{"formula": "ordered Hf0.5Zr0.5O2", "sg": "Pc", "case": "aluminum–carbon complex (AlZr–CO), polar orthorhombic phase, Hf and Zr in alternate (001) planes, charge 0, spin 1/2, on the O site with 1 Hf and 2 Zr at a mean 2.11 Å, about C1 symmetry, nucleus: O with 2 Hf at 2.03 to 2.14 Å and 1 Zr at 2.09 Å, 2.73 Å from the atom with the most spin", "xc": "HSE06 hybrid DFT", "net p spin on the atom (in its PAW sphere) [electrons]": 0.019}
{"formula": "monoclinic HfO2", "case": "fluorine–silicon complex (FO–SiHf), charge 0, spin 1/2, on the O site with 3 Hf at a mean 2.08 Å, about C1 symmetry, nucleus: O with 1 Si at 1.68 Å and 2 Hf at 2.10 to 2.18 Å, 1.68 Å from the atom with the most spin", "xc": "HSE06 hybrid DFT", "net p spin on the atom (in its PAW sphere) [electrons]": 0.035}